Computed values

tetragonal Ir₂VTa (P4/mmm) was studied in PET-OMat-S (machine-learned potential), where its elastic constant C44 equals 134.8 GPa, its Poisson's ratio (Hill average) equals 0.300, its longitudinal speed of sound in a polycrystal equals 4.970 km/s, its transverse speed of sound in a polycrystal equals 2.654 km/s and its elastic Debye temperature equals 358.1 K.
cubic AlPd (Pm3̄m) (on the lattice of PdIn) was studied in r2SCAN, where its elastic constant C44 equals 32.82 GPa, its Poisson's ratio (Hill average) equals 0.297, its longitudinal speed of sound in a polycrystal equals 3.620 km/s, its transverse speed of sound in a polycrystal equals 1.945 km/s and its elastic Debye temperature equals 248.9 K.
Within PET-OMat-S (machine-learned potential), tetragonal CuCoTi₂ (P4/mmm) is found to have an elastic constant C44 of 37.69 GPa, a Poisson's ratio (Hill average) of 0.409, a longitudinal speed of sound in a polycrystal of 5.204 km/s, a transverse speed of sound in a polycrystal of 2.038 km/s and an elastic Debye temperature of 286.6 K.
Within EAM (force field), tetragonal Pd₃Pt₃Fe₂ (P4mm) is found to have an elastic constant C44 of 95.64 GPa, a Poisson's ratio (Hill average) of 0.361, a longitudinal speed of sound in a polycrystal of 4.621 km/s, a transverse speed of sound in a polycrystal of 2.153 km/s and an elastic Debye temperature of 300.3 K.
trigonal ordered In₀.₅Ga₀.₅P (P3m1) was studied in SevenNet-l3i5 (machine-learned potential), where its elastic constant C44 equals 30.51 GPa, its Poisson's ratio (Hill average) equals 0.257, its Vickers hardness (empirical estimate) equals 5.223 GPa, its longitudinal speed of sound in a polycrystal equals 4.945 km/s, its transverse speed of sound in a polycrystal equals 2.828 km/s and its elastic Debye temperature equals 325.9 K.
hexagonal Ni₇Si₄ (P6̄m2) was studied in MACE-MPA-0 (machine-learned potential), where its elastic constant C44 equals 50.85 GPa, its Poisson's ratio (Hill average) equals 0.348, its longitudinal speed of sound in a polycrystal equals 6.183 km/s, its transverse speed of sound in a polycrystal equals 2.983 km/s and its elastic Debye temperature equals 441.2 K.
rhombohedral ZnPb₃SSe₃ (R3m) was studied in PBE, where its elastic constant C44 equals -0.38 GPa.
Within PBEsol, trigonal Hg₂MgS₂Se (P3m1) (remark: doubtful) is found to have an elastic constant C44 of 13.01 GPa, a Poisson's ratio (Hill average) of 0.383, a longitudinal speed of sound in a polycrystal of 3.462 km/s, a transverse speed of sound in a polycrystal of 1.505 km/s and an elastic Debye temperature of 171.6 K.
Within PET-OMat-S (machine-learned potential), HfVN2 (P-6) is found to have an elastic constant C44 of 125.5 GPa, a Poisson's ratio (Hill average) of 0.283, a longitudinal speed of sound in a polycrystal of 6.522 km/s, a transverse speed of sound in a polycrystal of 3.588 km/s and an elastic Debye temperature of 535.5 K.
Within PET-OMat-S (machine-learned potential), Ge2SSe (P4/mmm) is found to have an elastic constant C44 of 20.81 GPa, a Poisson's ratio (Hill average) of 0.285, a longitudinal speed of sound in a polycrystal of 4.803 km/s, a transverse speed of sound in a polycrystal of 2.632 km/s and an elastic Debye temperature of 314.1 K.
Within PET-OMat-S (machine-learned potential), trigonal CoInTeSe (P3m1) is found to have an elastic constant C44 of 12.52 GPa, a Poisson's ratio (Hill average) of 0.280, a longitudinal speed of sound in a polycrystal of 2.832 km/s, a transverse speed of sound in a polycrystal of 1.566 km/s and an elastic Debye temperature of 181.8 K.
Ti3Pd3GeSi2 (P-62m) was studied in PET-OMat-S (machine-learned potential), where its elastic constant C44 equals 85.50 GPa, its Poisson's ratio (Hill average) equals 0.327, its longitudinal speed of sound in a polycrystal equals 5.758 km/s, its transverse speed of sound in a polycrystal equals 2.920 km/s and its elastic Debye temperature equals 391.9 K.
tetragonal GaNi₂BaSi (I4mm) was studied in MACE-MPA-0 (machine-learned potential), where its elastic constant C44 equals 15.97 GPa.
rhombohedral BiNbNa₂O₆ (R3) was studied in MACE-MPA-0 (machine-learned potential), where its elastic constant C44 equals 22.72 GPa, its Poisson's ratio (Hill average) equals 0.295, its longitudinal speed of sound in a polycrystal equals 4.591 km/s, its transverse speed of sound in a polycrystal equals 2.473 km/s and its elastic Debye temperature equals 339.3 K.
Within CHGNet 0.3.0 (machine-learned potential), L10 CuAu is found to have an elastic constant C44 of 22.91 GPa, a Poisson's ratio (Hill average) of 0.443, a longitudinal speed of sound in a polycrystal of 3.297 km/s, a transverse speed of sound in a polycrystal of 1.057 km/s and an elastic Debye temperature of 145.3 K.
Within PET-OMat-S (machine-learned potential), tetragonal Mn₃Fe₁₃ (P4/mmm) is found to have an elastic constant C44 of 109.2 GPa, a Poisson's ratio (Hill average) of 0.268, a longitudinal speed of sound in a polycrystal of 5.633 km/s, a transverse speed of sound in a polycrystal of 3.172 km/s and an elastic Debye temperature of 468.9 K.